Crystal, Symmetry, Functional, Result
CsPuSnI₆, P312, r2SCAN+U, "band centre from the valence band top (filled shells, Sn 5s) -5.06 eV; electrons per atom (filled shells, Sn 5p) 1.6; electrons per atom (filled shells, I 5p) 5.3; band centre from the valence band top (filled shells, I 5p) -1.64 eV"
Cu₂Sn₃Cl₈, C2/m, r2SCAN+rVV10, "band centre from the valence band top (filled shells, Cl 3p) -3.79 eV"
ordered SnSe₀.₅S₁.₅, R-3m, r2SCAN+rVV10, "band centre from the valence band top (filled shells, S 3p) -2.03 eV"
PaSeBr₂, P2₁/m, r2SCAN+rVV10, "band centre from the valence band top (filled shells, Br 4p) -3.51 eV"
Gd₆IrI₁₀, P-1, r2SCAN+rVV10, "band centre from the valence band top (filled shells, I 5p) -4.11 eV"
KUNb₆Cl₁₈, R3, r2SCAN+U, "band centre from the valence band top (filled shells, Nb 4d) -3.34 eV; electrons per atom (filled shells, Cl 3p) 5.3; band centre from the valence band top (filled shells, Cl 3p) -4.62 eV"
K₂AgPuCl₆, P2₁/c, r2SCAN+U, "band centre from the valence band top (filled shells, Pu 5f) -0.52 eV; electrons per atom (filled shells, Cl 3p) 5.5; band centre from the valence band top (filled shells, Cl 3p) -2.81 eV"
Ag14Sn2Te9, P-1, r2SCAN+rVV10, "band centre from the valence band top (filled shells, Te 5s) -11.53 eV; electrons per atom (filled shells, Te 5p) 4.6; band centre from the valence band top (filled shells, Te 5p) -2.96 eV"
Cs₂Ce₂SnSe₆, C2/m, r2SCAN+rVV10, "band centre from the valence band top (filled shells, Sn 5s) -5.04 eV; electrons per atom (filled shells, Sn 5p) 1.7; electrons per atom (filled shells, Se 4p) 4.6; band centre from the valence band top (filled shells, Se 4p) -1.92 eV"
CrGeSe₃, P2₁/m, r2SCAN+rVV10, "band centre from the valence band top (filled shells, Se 4p) -3.14 eV"
Ge₃VCl₉, Cc, r2SCAN+U+rVV10, "band centre from the valence band top (filled shells, Cl 3p) -2.85 eV"
Cs₂NaTlBr₆, Fm-3m, r2SCAN+rVV10, "band centre from the valence band top (filled shells, Br 4p) -1.02 eV"
CsKSiTeSe₂, P-1, r2SCAN+rVV10, "band centre from the valence band top (filled shells, Te 5s) -10.40 eV; electrons per atom (filled shells, Te 5p) 4.5; band centre from the valence band top (filled shells, Te 5p) -1.89 eV; electrons per atom (filled shells, Se 4p) 4.9; band centre from the valence band top (filled shells, Se 4p) -1.45 eV"
BaLa₂S₄, I-42d, r2SCAN+rVV10, "band centre from the valence band top (filled shells, S 3p) -1.66 eV"
CaAg2SnBr6, R-3, r2SCAN+rVV10, "band centre from the valence band top (filled shells, Br 4p) -2.47 eV"
La₃MnGaSe₇, P6₃, r2SCAN+rVV10, "band centre from the valence band top (filled shells, Ga 4s) -7.33 eV; electrons per atom (filled shells, Ga 4p) 1.8; electrons per atom (filled shells, Se 4p) 4.7; band centre from the valence band top (filled shells, Se 4p) -2.26 eV"
CsTlGa₂Br₈, R-3, r2SCAN+rVV10, "band centre from the valence band top (filled shells, Ga 4s) -7.11 eV; electrons per atom (filled shells, Ga 4p) 1.6; electrons per atom (filled shells, Br 4p) 5.3; band centre from the valence band top (filled shells, Br 4p) -1.45 eV"
Bi2Te3, P-3m1, r2SCAN+rVV10, "band centre from the valence band top (filled shells, Te 5p) -2.17 eV"
Rb₃Sb₂Br₉, P2₁/c, r2SCAN+rVV10, "band centre from the valence band top (filled shells, Br 4p) -2.25 eV"
RbNdTe₂, R-3m, r2SCAN+rVV10, "band centre from the valence band top (filled shells, Te 5p) -1.49 eV"
TlAgFeBr4, I-4, r2SCAN+U+rVV10, "band centre from the valence band top (filled shells, Fe 3d) -4.24 eV; electrons per atom (filled shells, Br 4p) 5.5; band centre from the valence band top (filled shells, Br 4p) -2.33 eV"
Cs₂Pd₄U₆S₁₇, P4/mnc, r²SCAN, "band centre from the valence band top (filled shells, U 5f) -0.97 eV; electrons per atom (filled shells, S 3p) 4.5; band centre from the valence band top (filled shells, S 3p) -3.12 eV"
GePSe, Pnna, r2SCAN+rVV10, "band centre from the valence band top (filled shells, Se 4p) -2.42 eV"
K₆GaBi₃, P2₁/m, r2SCAN+rVV10, "band centre from the valence band top (filled shells, Bi 6s) -9.95 eV; electrons per atom (filled shells, Bi 6p) 4.3; band centre from the valence band top (filled shells, Bi 6p) -1.08 eV"
Rb2LiUTe4, P2/m, r2SCAN+rVV10, "band centre from the valence band top (filled shells, Te 5s) -9.86 eV; electrons per atom (filled shells, Te 5p) 4.6; band centre from the valence band top (filled shells, Te 5p) -1.45 eV"
Cs₂KScBr₆, Fm-3m, r2SCAN+rVV10, "band centre from the valence band top (filled shells, Br 4p) -1.14 eV"
ReTe2Cl12, P-1, r2SCAN+rVV10, "band centre from the valence band top (filled shells, Cl 3p) -2.95 eV"
In₅Ti₂Cl₁₂, C2/m, r2SCAN+U+rVV10, "band centre from the valence band top (filled shells, Cl 3p) -4.36 eV"
Ag2Ga2TeSe3, C2, r2SCAN+rVV10, "band centre from the valence band top (filled shells, Te 5s) -11.19 eV; electrons per atom (filled shells, Te 5p) 4.4; band centre from the valence band top (filled shells, Te 5p) -2.54 eV; electrons per atom (filled shells, Se 4p) 4.6; band centre from the valence band top (filled shells, Se 4p) -3.10 eV"
AgCrP₂S₆, P2/c, r2SCAN+rVV10, "band centre from the valence band top (filled shells, S 3p) -3.14 eV"
MgZnPbAs₂, P3m1, r²SCAN, "band centre from the valence band top (filled shells, As 4s) -11.16 eV; electrons per atom (filled shells, As 4p) 4.5; band centre from the valence band top (filled shells, As 4p) -2.96 eV"
NbHSeS, R3m, r2SCAN+rVV10, "band centre from the valence band top (filled shells, S 3p) -2.72 eV"